Calculated properties

the reaction SiH2Cl2* → SiHCl2* + H* on Si-terminated tetragonal WSi2(112) precovered with 4.8 CH3 per nm² (surface cell area 1.24 nm²) was studied in harmonic transition-state theory on rev-vdW-DF2 (remark: this method missed its lab check on clean surfaces' barriers; the surface itself rearranges; the saddle is mainly another motion than the bond's breaking), where its log10 of the forward rate constant in s⁻¹ (200 °C) equals 1.4, its log10 of the forward rate constant in s⁻¹ (300 °C) equals 3.1, its log10 of the forward rate constant in s⁻¹ (400 °C) equals 4.3 and its log10 of the reaction probability per collision from the gas (300 °C, if the layer doesn't block it) equals -10.8.
Within harmonic transition-state theory on optB88-vdW//rev-vdW-DF2, CH3OH* dissociation to CH3O* and H* on Ir(211) with 1.6 preadsorbed methylcyclopentadienyl groups per nm² (surface cell area 1.82 nm²) (remark: the same calculation in rev-vdW-DF2 missed its lab check on clean surfaces' barriers) is found to have a log10 of the forward rate constant in s⁻¹ (200 °C) of 9.8, a log10 of the forward rate constant in s⁻¹ (300 °C) of 10.3, a log10 of the forward rate constant in s⁻¹ (400 °C) of 10.7 and a log10 of the backward rate constant in s⁻¹ (300 °C, per site at unit coverages) of 3.3.
Within harmonic transition-state theory on optB88-vdW//rev-vdW-DF2, the reaction Al(CH3CH(CH2)CH3)2(Cp)* → Al(CH3CH(CH2)CH3)2* + (Cp)* on Al/Co-terminated CoAl(110) (remark: the same calculation in rev-vdW-DF2 missed its lab check on barriers; an adsorbate's ring lies on the surface, and has nearly left its metal; the barrier may be too low, as DFT didn't follow the whole path) is found to have a log10 of the forward rate constant in s⁻¹ (200 °C) of 7.8, a log10 of the forward rate constant in s⁻¹ (300 °C) of 8.9 and a log10 of the forward rate constant in s⁻¹ (400 °C) of 9.6.
Within harmonic transition-state theory on optB88-vdW//rev-vdW-DF2, CHNH* → HCN* + H* on the Al-terminated D0₂₃ ZrAl3(110) surface (remark: the same calculation in rev-vdW-DF2 missed its lab check on barriers) is found to have a log10 of the forward rate constant in s⁻¹ (200 °C) of 2.1, a log10 of the forward rate constant in s⁻¹ (300 °C) of 4.1, a log10 of the forward rate constant in s⁻¹ (400 °C) of 5.5 and a log10 of the backward rate constant in s⁻¹ (300 °C, per site at unit coverages) of 3.2.
the dissociation of adsorbed Si3H8 into adsorbed SiH3SiH2 and SiH3 on Si-terminated NbSi2(10-12) with 6.5 preadsorbed Br atoms per nm² (surface cell area 1.53 nm²) was studied in harmonic transition-state theory on RPBE//rev-vdW-DF2 (remark: the surface itself rearranges; an adsorbed state may be short-lived; the layer rearranges into a higher form than its reference, and a lower one may exist; only an estimate, as no saddle converged; the reactant is unbound in this method, so this means little), where its log10 of the forward rate constant in s⁻¹ (200 °C) equals -27.4, its log10 of the forward rate constant in s⁻¹ (300 °C) equals -21.1 and its log10 of the forward rate constant in s⁻¹ (400 °C) equals -16.6.
Within harmonic transition-state theory on r2SCAN+rVV10//rev-vdW-DF2, the reaction Pt(CH3)2(CO)2* → Pt(CH3)2(CO)* + CO* on Si-terminated PtSi(011) (axes b < a < c) precovered with 3.8 CH3 per nm² (surface cell area 1.58 nm²) (remark: the same calculation in rev-vdW-DF2 missed its lab check on clean surfaces' barriers; may be too fast, as any rise to the separated fragments isn't counted) is found to have a log10 of the forward rate constant in s⁻¹ (200 °C) of 11.5, a log10 of the forward rate constant in s⁻¹ (300 °C) of 11.8, a log10 of the forward rate constant in s⁻¹ (400 °C) of 12.1 and a log10 of the reaction probability per collision from the gas (300 °C, if the layer doesn't block it) of 0.0.
the reaction Co(tmeda)Cl2* → Co(CH3N(CH2)CH2CH2N(CH3)CH3)Cl2* + H* on Si-terminated CoSi2(111) precovered with 6.1 I per nm² (1.49 nm² cell, tmeda: tetramethylethylenediamine) was studied in harmonic transition-state theory on RPBE//rev-vdW-DF2 (remark: an adsorbed state may be short-lived; the layer rearranges into a higher form than its reference, and a lower one may exist; the search may have missed a lower arrangement of the layer; the barrier may be too low, as DFT didn't follow the whole path; may be too fast, as any rise to the separated fragments isn't counted; the reactant is unbound in this method, so this means little), where its log10 of the forward rate constant in s⁻¹ (200 °C) equals -12.4, its log10 of the forward rate constant in s⁻¹ (300 °C) equals -7.9 and its log10 of the forward rate constant in s⁻¹ (400 °C) equals -4.8.
MoO2Br2* dissociation into MoO2Br* and Br* on Si-terminated Mo3Si(110) with 5.9 preadsorbed I atoms per nm² (surface cell area 1.35 nm²) was studied in harmonic transition-state theory on RPBE//rev-vdW-DF2 (remark: the layer rearranges into a higher form than its reference, and a lower one may exist; the barrier may be far too high, as the path may not begin at the reactant's lowest pose; only an estimate, as no saddle converged; may be too fast, as any rise to the separated fragments isn't counted; the reactant is unbound in this method, so this means little), where its log10 of the forward rate constant in s⁻¹ (200 °C) equals 8.4, its log10 of the forward rate constant in s⁻¹ (300 °C) equals 9.1 and its log10 of the forward rate constant in s⁻¹ (400 °C) equals 9.6.